## SiGe (space group Imm2), Bi_Ge, 1 in 16
DFT-PBEsol results
ΔE_sub: 1.17 eV

## MnCl2 (space group C2/m), Se_Cl, 1 in 24
DFT (LDA) results
remark: doubtful: it includes the strain energy of another functional's geometry
ΔE_sub: 1.84 eV

## PAsO4 (space group Pnma), Si_P, 1 in 8
r2SCAN+rVV10 results
remark: doubtful: it includes the strain energy of another functional's geometry
ΔE_sub: 0.94 eV

## rhombohedral AlF3, Ga_Al, 1 in 8
DFT (LDA) results
remark: doubtful: it includes the strain energy of another functional's geometry
ΔE_sub: 4.10 eV

## α-Cs3Sb2Cl9 (space group P321), Pb substituting for Sb, 1 in 4
DFT-PBEsol results
ΔE_sub: 0.26 eV

## M-YTaO4 (space group C2/c), Hf_Y, 1 in 4
PET-OMat-S (machine-learned potential) results
ΔE_sub: 1.68 eV

## ZrSeF2 (space group P4/mmm), Sb_Zr, 1 in 8
DFT-PBE results
ΔE_sub: 5.79 eV

## rock-salt NbC (space group Fm-3m), B substituting for C, 1 in 16
DFT-PBE results
remark: doubtful: it includes the strain energy of another functional's geometry
ΔE_sub: 0.00 eV

## CdSn2O3 (space group C2/m), Cl_O (next to 1 Cd and 3 Sn), 1 in 18
r2SCAN+D3(BJ) results
ΔE_sub: 2.34 eV

## YScSiO5 (space group C2), Cl_O (site 3 of 10), 1 in 20
DFT-PBEsol results
ΔE_sub: 5.61 eV

## In3GaO6 (space group R3), Sn_In (site 3 of 3), 1 in 12
DFT (LDA) results
remark: doubtful: it includes the strain energy of another functional's geometry
ΔE_sub: 0.61 eV

## TiSn2NbS8 (space group P3m1), In_Sn (site 2 of 2), 1 in 6
MACE-MPA-0 (machine-learned potential) results
remark: doubtful: it includes the strain energy of another functional's geometry
ΔE_sub: 0.46 eV

## WMoSe3Te (space group P3m1), Nb_W, 1 in 4
DFT-PBE results
remark: doubtful: it includes the strain energy of another functional's geometry
ΔE_sub: -0.91 eV

## ScIn2GaO6 (space group R3), Al substituting for Ga, 1 in 4
MACE-MPA-0 (machine-learned potential) results
ΔE_sub: -2.73 eV

## MoWSe4 (space group P-6m2), S_Se (next to 3 W), 1 in 16
r2SCAN+D3(BJ) results
ΔE_sub: -0.55 eV

## Al2AsSb (space group P-4m2), P_Sb, 1 in 8
DFT (LDA) results
remark: doubtful: it includes the strain energy of another functional's geometry
ΔE_sub: -0.88 eV

## Ti2Sn2S7Se (space group P3m1), Ta_Sn (site 2 of 2), 1 in 6
MACE-MPA-0+D3(BJ) (machine-learned potential) results
ΔE_sub: -1.29 eV

## InGa2P3 (space group Cm), As substituting for P (next to 3 Ga and 1 In), under -3.6% of biaxial strain in the (11-20) plane ({110} on the underlying cubic axes), 1 in 12
DFT-PBEsol results
remark: doubtful: it includes the strain energy of another functional's geometry
ΔE_sub: 0.25 eV

## Ge3Si5 (space group Pm), Sb_Ge (site 2 of 3), 1 in 12
DFT-r2SCAN results
remark: doubtful
ΔE_sub: 1.00 eV

## Ge3Si (space group Pmn2_1), B_Si, 1 in 8
DFT-PBE results
remark: doubtful: it includes the strain energy of another functional's geometry
ΔE_sub: 0.82 eV

## ZrOsP (space group P31m), As_P (next to 6 Os and 3 Zr), 1 in 9
DFT (LDA) results
remark: doubtful: it includes the strain energy of another functional's geometry
ΔE_sub: 1.34 eV

## B2PN (space group P-4m2), C_P, 1 in 8
DFT-PBEsol results
remark: doubtful: it includes the strain energy of another functional's geometry
ΔE_sub: -0.32 eV

## BAlP2 (space group P-4m2), Hg substituting for Al, 1 in 8
PET-OMat-S+D3(BJ) (machine-learned potential) results
ΔE_sub: 1.89 eV

## Te (space group P3_121), Cl_Te, 1 in 27
DFT-r2SCAN results
remark: doubtful: it includes the strain energy of another functional's geometry
ΔE_sub: -0.10 eV